{"formula": "the aqueous oxidation of the Si-H bond of Si(SiH3)3-H (a cluster model of silicon) by peracetic acid", "case": "3 further explicit waters, etchant at 1 mol/L, one-step oxidation", "xc": "r2SCAN-D4/SMD//B3LYP-D4", "remark": "this method missed its lab check", "Gibbs energy of the transition state relative to the separated reactants (Si-O forms, H-O forms, Si-H breaks, O-O breaks and H transfer, 25 °C) [kJ/mol]": 95.1}
{"formula": "an O dangling bond (backed by one Si) with added H near the interface of SiO2 on Si(111) (model 2)", "case": "0.7 Å into the amorphous SiO2 from interface 2", "xc": "HSE06", "remark": "one site in one model", "net spin moment (charge state 0) [μB]": 0.00}
{"formula": "monoclinic ZrO₂", "sg": "P2₁/c", "case": "complex of La replacing Zr and Ti replacing Zr (La_Zr–Ti_Zr), charge -1", "xc": "r²SCAN", "remark": "such values missed their lab check", "initial-state O 1s binding-energy shift from the perfect crystal (one atom 0.9 Å from the defect's centre) [eV]": 0.08, "initial-state O 1s binding-energy shift from the perfect crystal (one atom 2.1 Å from the defect's centre) [eV]": 0.11, "initial-state O 1s binding-energy shift from the perfect crystal (one atom 2.4 Å from the defect's centre) [eV]": 0.21, "initial-state O 1s binding-energy shift from the perfect crystal (one atom 2.6 Å from the defect's centre) [eV]": -0.28, "initial-state O 1s binding-energy shift from the perfect crystal (mean over 2 atoms 3.1 Å from the defect's centre) [eV]": -0.21, "initial-state O 1s binding-energy shift from the perfect crystal (one atom 3.2 Å from the defect's centre, the lower in value of 2 sorts there) [eV]": -0.48}
{"formula": "a-Ga₂O₃", "case": "Ga atom (bonded to 5 O; 2.62 Å from the defect) at interstitial H (charge +1; as a hydroxyl; nearest metals Ga at 2.5 Å, Ga at 2.5 Å, Ga at 2.6 Å, Ga at 2.8 Å and Ga at 2.8 Å)", "xc": "HSE06 on r2SCAN geometries", "remark": "such values missed their lab check; a learned potential made the glass", "quadrupole coupling C_Q of ⁷¹Ga [MHz]": 21.2}
{"formula": "inward migration of O at Si-terminated C49-TiSi₂(021)", "case": "axes a < c < b, the most weakly bound atom of an adsorbed layer of 9.8 O atoms/nm² (8 per cell), with the others left on the surface, from its most stable site up to 2.37 Å deep to that 2.37 to 4.73 Å deep", "xc": "r2SCAN+rVV10 on rescaled rev-vdW-DF2 geometries", "remark": "not checked against measurements; the real surface would probably be partly covered by its own adatoms; the layer reconstructs the surface, and other reconstructions may be lower; a whole plane shifted sideways, so it may depend on the slab's size; metastable, as a structure with another adatom moved lies over 1 eV lower", "overall barrier (without zero-point energy) [eV]": 1.83}
{"formula": "(101̄0) face of beta-Si₃N₄ carrying 4.5 NH₂ sites and 4.5 NH sites per nm²", "case": "band of the Si-N stretch of NH2 bonded to Si (2 modes per cell) at the reacting site before the step N-H* + SiMe3(NMe2) → N-SiMe3* + HNMe2, 1.3 nm² cell", "xc": "PBEsol", "remark": "not checked against measurements", "infrared intensity (per cell, field normal to the surface) [km/mol]": 61}
{"formula": "alpha-Al₂O₃", "case": "complex of Hf replacing Al and an interstitial H atom (Hf_Al–Hᵢ), net spin 1 μB at charge +1 and 0 μB at charge 0", "xc": "DD-r2SCAN", "remark": "one charge is never the lowest (negative U)", "mass-weighted displacement ΔQ between the charge states (+1/0) [amu^½ Å]": 2.31, "largest displacement of an atom between the charge states (+1/0) [Å]": 0.23}
{"formula": "adsorbate-free Re(0001) surface", "case": "ordered monolayer of the phosphonic acid C12H27O3P (R-PO(OH)2 → RPO3H* + ½ H2, R = dodecyl), 3.81 molecules per nm², 1 per cell", "xc": "BEEF-vdW on rev-vdW-DF2 geometries", "remark": "not checked against measurements", "reaction energy per molecule (from the uncoated surface and the gas, negative if favourable) [eV]": -2.43, "work function of the uncoated surface [eV]": 5.24}
{"formula": "reaction Mo(PhMe)2* → Mo(cyclo[C(CH2)CHCHCHCHCH])(PhMe)* + H* on Mo(110) precovered with 9.1 O per nm²", "case": "1.75 nm² cell", "xc": "r2SCAN+rVV10//rev-vdW-DF2", "remark": "the same calculation in rev-vdW-DF2 missed its lab check on clean surfaces' barriers; includes a transfer of charge that depends on the cell, and is probably overstated; the barrier may be too high, as the path starts above the reactants' lowest state; the layer rearranges into a higher form than its reference, and a lower one may exist", "activation barrier from the adsorbed reactant [eV]": 1.23}
{"formula": "ferroelectric Pca2_1 HfO₂(001) film sandwiched between Mo(110) electrodes under short-circuit conditions", "case": "8 cation planes thick, bcc Mo strained to fit the film, abrupt single-domain model, polarization counted from cubic fluorite, with 1/2 O added for each outermost cation at its top interface, polarized away from the top interface", "xc": "RPBE on r2SCAN+rVV10 geometries", "remark": "not checked against measurements; includes any change in the interface's reconstruction", "energy change from the stoichiometric interface (relative to O2 at 0 K, uncorrected) [eV per O added]": -3.51}
{"formula": "cubic diamond (C)", "case": "Ni at a substitutional site (Ni_C), charge +2", "xc": "r²SCAN", "displacement of Ni from the lattice site [Å]": 0.00}
{"formula": "m-HfO₂", "case": "complex of C replacing O and Sn replacing Hf (C_O–Sn_Hf), charge +2, on the O site with 3 Hf at 2.04 to 2.14 Å", "xc": "r²SCAN", "Bader charge of O (one atom 2.0 Å from the defect's centre) [e]": -1.24, "Bader charge of O (one atom 2.2 Å from the defect's centre) [e]": -1.27, "Bader charge of O (one atom 2.4 Å from the defect's centre) [e]": -1.34, "Bader charge of O (one atom 2.5 Å from the defect's centre, the lower in value of 2 sorts there) [e]": -1.33, "Bader charge of O (one atom 2.5 Å from the defect's centre, the higher in value of 2 sorts there) [e]": -1.24, "Bader charge of Hf (one atom 2.8 Å from the defect's centre) [e]": 2.58}
{"formula": "Ni2Si", "sg": "Pnma", "case": "Al on Si's site", "xc": "r²SCAN", "Bader charge of Al [e]": 2.05, "magnetic moment of Al [μB]": 0, "relaxation volume [Å³]": 1.6, "shortest Al-Ni distance [Å]": 2.35, "shortest Al-Si distance [Å]": 3.03}
{"formula": "surface reaction CH₃NC(CH₃)NC(ads) + O(ads) → CH₂NC(CH₃)NC(ads) + OH(ads) on Co(0001)", "xc": "RPBE//rev-vdW-DF2", "remark": "not checked against measurements", "reaction energy (each species adsorbed separately) [eV]": 0.67}
{"formula": "polar orthorhombic (Pca21) ZrO₂ with La on 6.25% of the cation sites and Ta on 6.25% of the cation sites", "case": "clamped to the polar phase's (001) plane at -2% biaxial strain, in its own lowest orientation, one quasi-random Zr28La2Ta2O64 cell", "xc": "LDA", "remark": "not checked against measurements", "energy relative to the polar Pca21 film [meV per formula unit]": -23.2}
{"formula": "tetragonal SrTiO₃", "case": "Os replacing Ti (Os_Ti), net spin 2 μB at charge 0 and 1 μB at charge -1", "xc": "HSE06", "remark": "depends on the cell's size; may include a distortion of the host itself; such energies were too low in their lab check", "vertical photoionization energy (electron release from charge -1) [eV]": 1.21, "vertical emission energy if radiative (hole capture at charge -1) [eV]": 2.15}
{"formula": "product complex of the gas-phase abstraction Ni(tmeda)Cl2 + OH → Ni(CH3N(CH2)CH2CH2N(CH3)CH3)Cl2 + H2O", "case": "doublet; tmeda: tetramethylethylenediamine", "xc": "r2SCAN-D4//ωB97X-D3(BJ)", "remark": "not checked against measurements; spin-contaminated", "enthalpy at 298 K relative to the separated reactants [kJ/mol]": -204.7}
{"formula": "amorphous InGaO_x (In/Ga = 1/1)", "case": "O atom (neighbours Ga at 1.90 Å (which has 3 O), In at 2.10 Å (6 O), In at 2.17 Å (6 O); 2.13 Å from the defect) at an O vacancy (charge 0; the missing O was bonded to 1 In and 2 Ga; nearest metals Ga at 1.5 Å, Ga at 1.7 Å, In at 2.3 Å, In at 3.5 Å and In at 3.6 Å)", "xc": "r2SCAN with a full core hole", "remark": "such values missed their lab check; a learned potential made the glass", "shift of the onset of the O K-edge absorption (relative to the same atom without the defect) [eV]": -1.01, "shift of the centroid of the O K-edge absorption (relative to the same atom without the defect) [eV]": -0.19}
{"formula": "Co substituting for Mo at the tetragonal MoSi₂(110)/Ti-terminated TiN(111) coincidence interface", "case": "one solute atom per 0.71 nm², matched at 4:9 surface cells, rotated by 0.1°, TiN strained by 0.9% and 0.6%", "xc": "r²SCAN", "remark": "this method missed its lab check; an idealized interface, with no sites tried inside the TiN; the conductor would break within itself first", "Rice-Wang change in the work of separation per solute atom (negative if embrittling) (solute on the MoSi2 fracture surface) [eV]": -0.54, "change in the work of separation per area (solute on the MoSi2 fracture surface) [J/m²]": -0.12}
{"formula": "aqueous half-reaction [WO2F(OH)2(H2O)]⁻ + H⁺ + e⁻ ⇌ [WOF(OH)3]⁻ + H2O", "xc": "ωB97M-V/C-PCM//B3LYP-D4 with no outer waters", "remark": "the same calculation in ωB97M-V/SMD missed its lab check", "standard reduction potential vs SHE [V]": -0.41}
{"formula": "ceria (CeO₂)", "sg": "Fm3̄m", "case": "Er replacing Ce (Er_Ce), with the pure elements as reservoirs", "xc": "rev-vdW-DF2 with HSE06 band edges", "remark": "the guest's 4f shell is frozen; not checked against measurements", "formation energy with Fermi level in mid gap [eV]": 1.27, "most stable charge with Fermi level in mid gap [e]": -1}
{"formula": "m-HfO₂(001) on a-SiO₂", "case": "O vacancy (charge +2; 2.5 Å into the monoclinic HfO2 from the interface; nearest its centre are O at 1.8 Å, O at 2.2 Å and Hf at 2.3 Å) in a stack", "xc": "PBEsol on HSE06 geometries", "remark": "atoms' shifts narrowly missed their lab check; one small model of the interface", "initial-state O 1s binding-energy shift caused by the defect (mean over 2 atoms 2.5 Å from the defect's centre, the lower in value of 2 sorts there) [eV]": 0.45, "initial-state O 1s binding-energy shift caused by the defect (one atom 2.5 Å from the defect's centre, the higher in value of 2 sorts there) [eV]": 0.96, "initial-state O 1s binding-energy shift caused by the defect (one atom 2.8 Å from the defect's centre) [eV]": 0.57, "initial-state O 1s binding-energy shift caused by the defect (one atom 3.0 Å from the defect's centre) [eV]": 0.39, "initial-state O 1s binding-energy shift caused by the defect (one atom 3.2 Å from the defect's centre) [eV]": 0.43, "initial-state O 1s binding-energy shift caused by the defect (one atom 3.6 Å from the defect's centre) [eV]": 0.64}
{"formula": "bare W(110) slab", "case": "C atom (in CH3; bonded to 3 H, and to 3 W of the surface) of reacted Pt(MeCp)Me3 (split into C8H13Pt (on W) and CH3 (on W)), coverage 0.88 per nm²", "xc": "r2SCAN ΔSCF on r2SCAN+rVV10 geometries", "remark": "not checked against measurements; other products may be lower", "core-level C 1s binding-energy shift (relative to C bonded to 3 H and Pt in gaseous Pt(MeCp)Me3, after adding the adsorbate-free surface's work function) [eV]": -0.22}
{"formula": "amorphous InGaO_x (In/Ga = 1/5)", "case": "O atom (neighbours Ga at 1.81 Å (which has 4 O), Ga at 1.91 Å (4 O), Ga at 2.01 Å (6 O); 3.63 Å from the defect) at an O vacancy (charge 0; the missing O was bonded to 3 Ga; nearest metals Ga at 1.4 Å, Ga at 1.8 Å, Ga at 2.2 Å, Ga at 3.4 Å and Ga at 3.4 Å)", "xc": "r²SCAN", "remark": "such values missed their lab check; a learned potential made the glass", "quadrupole coupling C_Q of ¹⁷O [MHz]": 5.48, "field-gradient asymmetry η": 0.53}
{"formula": "wurtzite AlN", "sg": "P63mc", "case": "Mn on Al's site, charge +1, spin 3/2, about Cs symmetry, nucleus: Al with 4 N at 1.87 to 1.95 Å, 3.08 Å from the atom with the most spin", "xc": "HSE06", "remark": "the isotropic part lacks core polarization", "principal ²⁷Al hyperfine value (smallest in size) [MHz]": 4.38, "principal ²⁷Al hyperfine value (middle in size) [MHz]": 4.40, "principal ²⁷Al hyperfine value (largest in size) [MHz]": 6.93}
{"formula": "Si", "sg": "Fd3̄m", "case": "interstitial palladium atom at a 90° Shockley partial dislocation, Burgers vector 1/6⟨112⟩, line along ⟨110⟩, glide plane (111), core structure: glide set, with the single-period reconstruction, one defect per 15.4 Å of line", "xc": "r²SCAN", "remark": "this method missed its lab check; the clean core has a lower form, which was corrected for", "binding energy to the dislocation (positive if they attract, Fermi level 0.08 eV above the valence band) [eV]": 0.85, "binding energy to the dislocation (positive if they attract, Fermi level 0.59 eV above the valence band) [eV]": 0.85}
{"formula": "vapor-phase ligand metathesis of Ta(CH₃)₃I₂ with Al(CH₃)₃ giving Ta(CH₃)₄I and Al(CH₃)₂I", "xc": "transition-state theory with Eckart tunneling on PBE0-D3(BJ)//ωB97X-D3(BJ)", "remark": "not checked against measurements; a lower saddle may exist; overstated, as the saddle lies below the reactants", "log10 of the rate constant in cm³ molecule⁻¹ s⁻¹ (100 °C, high-pressure limit)": -14.4, "log10 of the rate constant in cm³ molecule⁻¹ s⁻¹ (200 °C, high-pressure limit)": -14.5, "log10 of the rate constant in cm³ molecule⁻¹ s⁻¹ (300 °C, high-pressure limit)": -14.6, "log10 of the rate constant in cm³ molecule⁻¹ s⁻¹ (400 °C, high-pressure limit)": -14.6}
{"formula": "hydrogenated amorphous silicon carbonitride (SiCN:H) with 21% H (modelled as Si46N32C26H28)", "case": "reaction Si-N + HCl → Si-Cl + H-N of one molecule with one Si-N bond, at one 1.79 Å bond picked for a low product, with the attacked Si bonded to 1 H and 3 N, and the leaving N to 3 Si at angles of 89° and 120° to the bond", "xc": "PBE0-D3(BJ) on r2SCAN+rVV10 geometries", "remark": "barely checked against measurements; the glass is a bond-switching model; this glass's gap and easiest reactions may be those of defects; probably about 0.2 eV too low, to judge by coupled cluster on molecules; the highest of 2 saddles", "transition-state energy (relative to the free gas and the empty glass) [eV]": 0.66, "activation barrier (from the molecule's lowest state beside the bond) [eV]": 1.26}
{"formula": "ZrCl₄/F-terminated TiN(111), the F filling every site of the would-be next N layer", "case": "coverage 1.08 per nm², reacted: split into ZrCl3 (on F) and Cl (on Ti), 1 Zr-Cl bond opened", "xc": "vdW-DF2", "remark": "not checked against measurements; an idealized termination; other products may be lower", "reactive adsorption energy from the gas (negative if exothermic) [eV]": -0.21}
{"formula": "aqueous cleavage of the Ge-Ge bond of GeH-Ge at a corner of a ten-atom germanium cage capped with H, as on a (111) face (a cluster model of germanium), by HF₂⁻", "case": "3 further explicit waters, etchant at 1 mol/L, direct path with no adduct", "xc": "ωB97M-V/SMD//B3LYP-D4", "remark": "this method missed its lab check; the change with temperature is unreliable; rough, as its top isn't a saddle; ωB97M-V's barriers for Ge and SiGe are far above those from measured etch rates", "Gibbs energy barrier at 80 °C (largest rise from the reactants or any minimum reached first) [kJ/mol]": 158.0, "log10 of the Eyring rate per bond in s⁻¹ (80 °C, 1 mol/L of etchant)": -10.5}
{"formula": "gaseous InCl2I", "case": "name: dichloroiodoindium", "xc": "binary-encounter-Bethe (BEB) theory on G0W0 levels//ωB97X-D3(BJ)", "remark": "not checked against measurements", "electron-impact ionization rate coefficient (Maxwellian electrons, kT = 2 eV) [m³/s]": 4.4e-16, "electron-impact ionization rate coefficient (Maxwellian electrons, kT = 3 eV) [m³/s]": 3.8e-15, "electron-impact ionization rate coefficient (Maxwellian electrons, kT = 5 eV) [m³/s]": 2.5e-14, "electron-impact ionization rate coefficient (Maxwellian electrons, kT = 10 eV) [m³/s]": 1.2e-13}
{"formula": "gaseous Fe(CO)3(NCMe)", "case": "name: (acetonitrile)tricarbonyliron", "xc": "ωB97M-V//ωB97X-D3(BJ)", "remark": "not checked against measurements; the double hybrid and the other functionals disagree", "anion vertical detachment energy (the anion is rearranged) [eV]": 2.18}